We ran rVV10 on NbMn$_2$Fe (space group No. 123) and found that its E$_f$ is 0.06 eV atom⁻¹. We ran LDA on CaSbS$_3$ (space group No. 148) (remark: doubtful: it includes the strain energy of another functional's geometry) and found that its E$_f$ is -0.88 eV atom⁻¹. We ran PBEsol on Mg$_6$SiGe$_3$ (space group No. 74) and found that its E$_f$ is -0.15 eV atom⁻¹. We ran SevenNet-l3i5 (machine-learned potential) on CdHg3Zn3Te7 (space group R3m) and found that its E$_f$ is -0.33 eV atom⁻¹. We ran WC on Ti$_3$CrAl$_2$C$_2$ (space group No. 156) (remark: doubtful: it includes the strain energy of another functional's geometry) and found that its E$_f$ is -0.63 eV atom⁻¹. When Al2SnS4 (space group Cmcm) is calculated with PBEsol, the E$_f$ is -0.86 eV atom⁻¹. When CuIn$_4$ (space group No. 88) is calculated with PBEsol, the E$_f$ is 0.01 eV atom⁻¹. When Nb$_2$Re$_2$S$_7$Te (space group No. 6) is calculated with LDA (remark: doubtful: it includes the strain energy of another functional's geometry), the E$_f$ is -0.98 eV atom⁻¹. We ran HSE06 on BeCdHgSe$_3$ (space group No. 8) and found that its E$_f$ is -0.62 eV atom⁻¹. We ran PET-OMat-S (machine-learned potential) on HgInPS (space group R3m) and found that its E$_f$ is -0.22 eV atom⁻¹. When W$_2$VSe$_6$ (space group No. 8) is calculated with MACE-MPA-0 (machine-learned potential) (remark: doubtful: it includes the strain energy of another functional's geometry), the E$_f$ is -0.59 eV atom⁻¹. We ran LDA on HfTa$_2$SiC$_4$ (space group No. 156) (remark: doubtful: it includes the strain energy of another functional's geometry) and found that its E$_f$ is 0.00 eV atom⁻¹. When Sn$_2$Si$_3$ (space group No. 74) is calculated with r2SCAN, the E$_f$ is 0.16 eV atom⁻¹. We ran r2SCAN on Zr5S8 (space group R-3m) and found that its E$_f$ is -1.87 eV atom⁻¹. When grumiplucite (HgBi$_2$S$_4$) is calculated with HSE06, the E$_f$ is -0.34 eV atom⁻¹. We ran HSE06 on Co2AgCu2In (space group P3m1) (remark: doubtful: it includes the strain energy of another functional's geometry) and found that its E$_f$ is 0.12 eV atom⁻¹. We ran PET-OMAD-S (machine-learned potential) on MgPb$_4$S$_3$Se$_2$ (space group No. 139) and found that its E$_f$ is -0.67 eV atom⁻¹. When BeCu$_2$GeTe$_4$ (space group No. 82) is calculated with r2SCAN, the E$_f$ is -0.21 eV atom⁻¹. When Sn$_7$Ge$_4$C (space group No. 156) is calculated with LDA (remark: doubtful: it includes the strain energy of another functional's geometry), the E$_f$ is 0.41 eV atom⁻¹. We ran PET-MAD-S 1.6 (machine-learned potential) on Hf$_4$TaN$_4$ (space group No. 87) and found that its E$_f$ is -1.65 eV atom⁻¹. When BaPt$_3$B (space group No. 99) is calculated with WC (remark: doubtful: it includes the strain energy of another functional's geometry), the E$_f$ is -0.51 eV atom⁻¹. When Ni$_2$Cu$_2$InSb (space group No. 187) is calculated with r2SCAN, the E$_f$ is -0.01 eV atom⁻¹. When LaNbO$_4$ (space group No. 141) is calculated with PBEsol, the E$_f$ is -3.19 eV atom⁻¹. We ran PBEsol on RbAgRuCl6 (space group P312) and found that its E$_f$ is -0.87 eV atom⁻¹. When MgSc$_5$Cu$_3$Ni$_3$ (space group No. 44) is calculated with PET-OMat-S (machine-learned potential), the E$_f$ is -0.36 eV atom⁻¹. We ran HSE06 on Fe$_3$Ni$_7$ (space group No. 12) (remark: doubtful: it includes the strain energy of another functional's geometry) and found that its E$_f$ is -0.22 eV atom⁻¹. We ran PET-MAD-S 1.6 (machine-learned potential) on RbAg$_3$F$_6$ (space group No. 65) and found that its E$_f$ is -1.63 eV atom⁻¹. When Zr2RuSi3 (space group P63/mmc) is calculated with PBEsol, the E$_f$ is -0.85 eV atom⁻¹. We ran SevenNet-0 (machine-learned potential) on Y2GeO5 (space group C2/c) and found that its E$_f$ is -2.96 eV atom⁻¹. We ran WC on Pb$_2$SnNb$_3$O$_9$ (space group No. 65) (remark: doubtful: it includes the strain energy of another functional's geometry) and found that its E$_f$ is -2.04 eV atom⁻¹. When TaNbZr$_2$Ti$_4$As$_4$ (space group No. 38) is calculated with MACE-MPA-0 (machine-learned potential), the E$_f$ is -0.79 eV atom⁻¹. When AuSnSb (space group P213) is calculated with HSE06 (remark: doubtful: it includes the strain energy of another functional's geometry), the E$_f$ is -0.09 eV atom⁻¹.